* W on the Ti site at the (113) twin boundary in C54 TiSi₂, occupying the Ti site 1.2 Å away from the GB plane, solute areal density 1/(0.72 nm²), shortest axis a, longest axis c: DFT (r2SCAN) (remark: not checked against measurements) ΔE_seg from a substitutional site in bulk TiSi₂ (negative = attractive) 0.02 eV
* Cl substituting for Ti at the coincidence interface of C54 TiSi2(001) with Si-terminated 3C-SiC(111), 0.59 nm² per solute atom, 3:7 coincidence of surface unit cells, 10.7° in-plane rotation, strain in SiC of 1.6% and 1%, a-axis shortest and c-axis longest: RPBE (remark: not checked against measurements; an idealized interface, with no sites tried inside the SiC; the two sides sheared, so it depends on the coverage; the solute relaxes over 1 Å off that site) energy of the solute at its most stable segregation site minus that on a substitutional site in bulk TiSi₂ -3.39 eV